First-principles data

Within DFT-r2SCAN, TiSn2O6 (space group P-421m) is found to have a total magnetic moment per atom of 0.00 μ_B/atom.
Cr1 Cu1 O6 Te1 (space group P2₁, monoclinic) was studied in r²SCAN+U (remark: the magnetic order is undecided), where its total magnetic moment per atom equals 0.00 μ_B/atom.
Ba1 Ca1 Sn1 (space group Pnma, orthorhombic) was studied in r²SCAN's bands fitted to HSE06's (with spin-orbit coupling), where its electronic band gap used (HSE06 hybrid functional, spin-orbit effects included) equals 0.58 eV.
Os1 Sb4 (space group C2/m, monoclinic) was studied in DFT-r2SCAN, where its ΔEf equals 0.03 eV atom⁻¹.
Ag1 P1 Rb1 S3 (space group P2₁/c, monoclinic) was studied in DFT-r2SCAN, where its ΔEf equals -0.72 eV atom⁻¹.
Within r²SCAN+U, TaVO4 (space group I41md) is found to have a ΔEf of -2.96 eV atom⁻¹.
Within r²SCAN with independent particles and HSE06's gap, where absorption reaches 1 per μm, Li8 O6 Ta1 (space group P1̄, triclinic) (remark: by direct transitions alone, 0.27 eV above the indirect gap) is found to have a threshold energy hν for an absorption coefficient of 1 per micron of 1.99 eV.
Within DFT-HSE06, Ag2CdGeS4 (space group Pmn21) is found to have a lattice contribution to the a-axis thermal conductivity at 300 K (HSE06 + BTE) of 1.29 W/(m K), a bb component of the lattice thermal conductivity tensor at 300 K (BTE with HSE06 force constants) of 0.95 W/(m K), a c-axis lattice thermal conductivity at 300 K from the Boltzmann transport equation with HSE06 of 1.19 W/(m K), a phonon mean-free-path at a normalised accumulated thermal conductivity of 0.5 at 300 K (Peierls–Boltzmann equation, HSE06) of 72.8 nm, an isotropic average of κl at 300 K in the absence of isotopic disorder (HSE06 Boltzmann transport calculation) of 1.15 W/(m K) and a relative weight of the four-phonon channel in the scattering of phonons that carry heat, from HSE06-based Boltzmann transport at 300 K of 24.6 %.
Within Boltzmann equation in r²SCAN+rVV10, zinc-blende magnesium sulfide is found to have a fraction of the phonon thermal conductivity carried by interband tunneling at 300 K (r2SCAN BTE) of 0.47 %, a ratio of maximum to minimum directional lattice thermal conductivity at 300 K from the Boltzmann transport equation with the r2SCAN functional of 1.00, a minimum over directions of the lattice thermal conductivity κl at 300 K from r2SCAN Boltzmann transport of 41.97 W/(m K), an average frequency-normalised phonon linewidth at 300 K (Boltzmann transport, r2SCAN) of 0.66 %, an average lattice thermal conductivity at 300 K from the Boltzmann transport equation with r2SCAN of 41.97 W/(m K) and an average lattice thermal conductivity at 300 K for a grain size of 20 nm (r2SCAN+rVV10) of 10.02 W/(m K).
Ga1 Si3 Ti2 (space group Amm2, orthorhombic) was studied in DFT-r2SCAN, where its lowest principal value of ρe-ph at 300 K from r2SCAN with any correction for spin-orbit interaction equals 11.19 micro-ohm cm.
Fe3 S1 (space group I4̄, tetragonal) was studied in DFT-r2SCAN, where its ΔEf equals -0.08 eV atom⁻¹.
The (101̄) facet of Li7 Nb1 O6 (space group P1, triclinic) was studied in DFT-r2SCAN, where its specific surface energy equals 0.84 J m-2.
Within DFT-r2SCAN, Cu2 In11 La5 Ni4 (space group Cmmm, orthorhombic) is found to have an electrical resistivity of a square nanowire 8 nm wide at 300 K (r2SCAN, with any SOC correction) of 84.5 micro-ohm cm, an electron momentum relaxation time at 300 K (Drude model) of 13.6 fs, a Ziman resistivity ρe-ph at T = 77 K (r²SCAN plus SOC correction, if any) of 17.83 micro-ohm cm, a Drude plasma frequency calculated with r2SCAN of 2.03 eV, a phonon-limited TCR at 300 K (r2SCAN, including any SOC correction) of 0.345 % per K and a ρ_max/ρ_min over directions (r2SCAN, SOC-corrected where applicable) of 2.05.
Within r²SCAN+rVV10, Ga4 Ge1 Sb2 Se1 (space group I4̄2m, tetragonal) is found to have a ΔEf of -0.25 eV atom⁻¹.
Within DFT-r2SCAN, Gd2CoSn6 (space group Cmmm) is found to have a ρ of 8.19 g/cc, an energy relative to the most stable decomposition products of 15 meV atom⁻¹, a cohesive energy of 3.99 eV atom⁻¹ and a density of states at the Fermi level of 0.43 per eV per atom.
N8 Sc3 Ti5 (space group R3̄m, rhombohedral) was studied in r²SCAN+DMFT at 600 K with no U on the anions, paramagnetic, from the conductivity under 0.5 eV, where its DMFT plasma energy from the partial conductivity sum rule with a cutoff of 0.5 eV equals 5.92 eV.
Fe4 Ga1 (space group I4/m, tetragonal) was studied in DFT-r2SCAN, where its ΔEf equals -0.04 eV atom⁻¹.
warwickite MgGaO(BO₃) (gap: HSE06, wavelength: 589, thickness: 500) was studied in an independent-particle absorption spectrum (r²SCAN, shifted to HSE06's gap), where its calculated offset of the absorption edge above Eg equals 0.15 eV, its refractive index n (λ = 589 nm) equals 1.75 and its double refraction for 589 nm light equals 0.045.
Within DFT-HSE06, Cd1 Mg2 S2 Se1 (space group P3m1, trigonal) is found to have a calculated Eg of 1.94 eV.
In1 O6 V2 (space group C2/m, monoclinic) was studied in DFT-r2SCAN, where its average volume per atom equals 11.4 A^3/atom.
CsNdZnTe3 (space group Cmcm) (temperature: 300) was studied in r²SCAN+rVV10, where its c-axis phonon thermal conductivity κph at T = 300 K (Boltzmann transport equation, r²SCAN meta-GGA) equals 0.87 W/(m K).
SrAu3Al4 (space group P4/mmm) was studied in DFT-r2SCAN, where its ΔEf equals -0.62 eV atom⁻¹.
Within DFT-HSE06, Ag1 Al1 Cd1 Te3 (space group Cm, monoclinic) is found to have a calculated Eg^dir of 1.30 eV, a ρ of 5.39 g/cc and an energy relative to the most stable decomposition products of 21 meV atom⁻¹.
The (010) facet of Ca2 La2 O5 (space group Cmce, orthorhombic) was studied in DFT-r2SCAN, where its specific surface energy equals 1.05 J m-2.